First-principles data

PtFe in Pm-3m, with the lattice vectors of NiFe
functional: DFT-PBEsol
mean nearest-neighbor separation: 2.431 Å
average distance from the Pt site to its 8 nearest neighbors: 2.431 Å

WPt in P4/mmm, -1.5% uniaxial strain along [110]
functional: optB88-vdW
remark: without LO-TO splitting
highest phonon wavenumber at q = 0 (without LO–TO splitting): 161 1/cm